Pb4SSe2Te (space group I-42m) by PET-MAD-S 1.6 (machine-learned potential) → lowest Γ-point phonon frequency excluding acoustic modes (imaginary reported as negative) -45.57 cm-1
C22H19NOSe (space group P1, no. 1), under 2 GPa by HSE06+D3(BJ) (remark: doubtful: the cell isn't fully relaxed) → lowest Γ-point phonon frequency excluding acoustic modes (imaginary reported as negative) 45.81 cm-1
C10H8 (space group P21/c), at 0.5 GPa by r2SCAN+D3(BJ) → lowest Γ-point phonon frequency excluding acoustic modes (imaginary reported as negative) 67.86 cm-1
TaAlGe (space group Cmcm, no. 63) by PET-OMat-S (machine-learned potential) → lowest Γ-point phonon frequency excluding acoustic modes (imaginary reported as negative) 71.27 cm-1
PtInGa (space group P4/nmm) by DFT (PBEsol) → lowest Γ-point phonon frequency excluding acoustic modes (imaginary reported as negative) 73.40 cm-1
ZrNbMnFe (space group F-43m) by DFT (r2SCAN) → lowest Γ-point phonon frequency excluding acoustic modes (imaginary reported as negative) 218.5 cm-1
SrCaW2O8 (space group I-4) by PET-MAD-S 1.6 (machine-learned potential) → lowest Γ-point phonon frequency excluding acoustic modes (imaginary reported as negative) 79.66 cm-1
Ni8AuCoSn2 (space group P3m1, no. 156) by MACE-MPA-0 (machine-learned potential) → lowest Γ-point phonon frequency excluding acoustic modes (imaginary reported as negative) 43.12 cm-1